Calculated properties

| formula | symmetry | method | remark | result |
|---|---|---|---|---|
| In5Te(2 0 -1) surface | Cm | r2SCAN meta-GGA | on the In side of (20−1), next to In | kinetic barrier to dissociation of surface-bound CO2 with the r2SCAN meta-GGA 1.34 eV; Ea(CO2(g) dissociative adsorption, r2SCAN) 1.26 eV; ETS(CO2 dissociation, r²SCAN) 1.26 eV |
| In20Au4CuRh5LiNa(1 0 0) surface | Cm | r2SCAN meta-GGA | on the RhAuIn4 side of (100), C next to Rh, O to In | kinetic barrier to dissociation of surface-bound CO2 with the r2SCAN meta-GGA 0.89 eV; Ea(CO2(g) dissociative adsorption, r2SCAN) 0.73 eV; r²SCAN co-adsorption energy of adjacent CO2 fragments -0.17 eV; ETS(CO2 dissociation, r²SCAN) 0.73 eV |
| Pt8Rh4Li6Ge3Si3(1 0 0) surface | C2/m | r2SCAN meta-GGA | on (100), C next to Pt, O to Li and Si | kinetic barrier to dissociation of surface-bound CO2 with the r2SCAN meta-GGA 0.52 eV |
| Pt6LaSrP2(2 0 1) surface | P4mm | r2SCAN meta-GGA | on the Pt side of (201), C next to Pt, O to La and Pt | kinetic barrier to dissociation of surface-bound CO2 with the r2SCAN meta-GGA 1.42 eV; Ea(CO2(g) dissociative adsorption, r2SCAN) 0.55 eV; r²SCAN co-adsorption energy of adjacent CO2 fragments 0.39 eV; ETS(CO2 dissociation, r²SCAN) 0.55 eV |